| crystal | space group | functional | remark | max. atomic moment [μB] | μ_0M_s [T] | energy gain of the FM state over the most stable alternative spin configuration [meV per magnetic atom] |
|---|---|---|---|---|---|---|
| vanadium tetrachloride (VCl4) | I222 | r2SCAN+U+rVV10 | the magnetic order is undecided | 0.89 | 0.08 | 0.0 |